Computed values

Task: estimate the r2SCAN+U result for SnV3O9 (Cc).
Answer: ΔE_f -2.22 eV atom⁻¹